Calculated properties

r2SCAN on r2SCAN+rVV10 geometries gives 2H-stacked WSe2 (P63/mmc) in which antimony substitutes for 2.08% of the selenium atoms (impurity density 6.7×10²⁰ cm⁻³) (bulk layered crystal, periodic array of neutral dopants, at the undoped r2SCAN+rVV10 lattice, no spin-orbit coupling) (remark: not checked against measurements; the sampled k-points may miss some valleys) a Fermi level below the valence band edge (undoped host with as many holes in jellium) of 0.293 eV.
transition-state theory on PBEsol predicts that a single Rh adatom on Rh(111) with a quarter monolayer of S (remark: not checked against measurements; the search for paths was incomplete; the added element's arrangement is assumed; the prefactor is assumed, and may be tenfold off) has a rate per path of hopping in the easiest direction (25 °C) of 610 s⁻¹, a rate per path of hopping in the easiest direction (100 °C) of 79000 s⁻¹, a rate per path of hopping in the easiest direction (250 °C) of 2.2e+07 s⁻¹ and a rate per path of hopping in the easiest direction (400 °C) of 5.2e+08 s⁻¹.